DFT results

r2SCAN+rVV10 gives monoclinic Bi2MnSe4 (space group C2/m) an electron effective mass of 0.32 m_e.
r2SCAN, without spin-orbit coupling gives thortveitite-type Sc2Ge2O7 (space group C2/m) an electron effective mass of 2.57 m_e.